Computed values

r²SCAN+rVV10 run on W(NtBu)2(NMe2)2 adsorbed on TiN(111), with a full layer of NH in the places of the next N, adsorbed as the whole molecule, 0.68 per square nanometre (remark: an idealized termination) finished: shortest non-bonded adsorbate H to surface H distance = 2.02 Å